Crystal & System & Functional & Remark & Shift per unit pressure of the (+1/0) defect level measured from the valence band edge, E$_T$ − E$_V$ [meV/GPa] & Pressure coefficient of the (+1/0) transition level relative to the conduction band, as depth below the CBM [meV/GPa] \\
\hline
rhombohedral perovskite LaAlO$_3$ & complex of Mg substituting for Al and interstitial H, most stable geometry for each charge state & HSE06 hybrid DFT & rough, as the host's stress is far from linear; not checked against measurements & -7 & -2 \\